DFT results

MgPd₄Pt₄ in I4/mmm | r²SCAN | colour CIELAB (L*) 87 | colour CIELAB (a*) 2 | colour CIELAB (b*) 5 | colour CIELAB (C*) 5
CaPt₃Ge in P4mm | r²SCAN | colour CIELAB (L*) 82 | colour CIELAB (a*) 2 | colour CIELAB (b*) 2 | colour CIELAB (C*) 3
Ti2CoCu in Fm-3m | r²SCAN | colour CIELAB (L*) 72 | colour CIELAB (a*) 0.00 | colour CIELAB (b*) -2 | colour CIELAB (C*) 2
ErCd₂ in P6/mmm | r²SCAN | colour CIELAB (L*) 76 | colour CIELAB (a*) 8 | colour CIELAB (b*) 8 | colour CIELAB (C*) 11
MoNi₆Zn in Pmm2 | r²SCAN | colour CIELAB (L*) 85 | colour CIELAB (a*) 1 | colour CIELAB (b*) 1 | colour CIELAB (C*) 1
BiTi4N2S in P-6m2 | r²SCAN | colour CIELAB (L*) 78 | colour CIELAB (a*) 3 | colour CIELAB (b*) 1 | colour CIELAB (C*) 3
La₆As₅S in C2/m | r²SCAN+rVV10 | colour CIELAB (L*) 63 | colour CIELAB (a*) 2 | colour CIELAB (b*) 2 | colour CIELAB (C*) 3
Y₂MgIr₄Si₃ in P4̄m2 | r²SCAN | colour CIELAB (L*) 75 | colour CIELAB (a*) 3 | colour CIELAB (b*) -4 | colour CIELAB (C*) 5
Mg₂Ni₃Cu in R3̄m | r²SCAN | colour CIELAB (L*) 83 | colour CIELAB (a*) -2 | colour CIELAB (b*) 13 | colour CIELAB (C*) 13
Ti2Ni2Sn in P42/mnm | r²SCAN | colour CIELAB (L*) 80 | colour CIELAB (a*) 2 | colour CIELAB (b*) 2 | colour CIELAB (C*) 3
TiTa₅C₄ in C2/m | r²SCAN | colour CIELAB (L*) 76 | colour CIELAB (a*) 0.00 | colour CIELAB (b*) 2 | colour CIELAB (C*) 2
BaCu in P6₃/mmc | r²SCAN+rVV10 | colour CIELAB (L*) 80 | colour CIELAB (a*) 4 | colour CIELAB (b*) 16 | colour CIELAB (C*) 16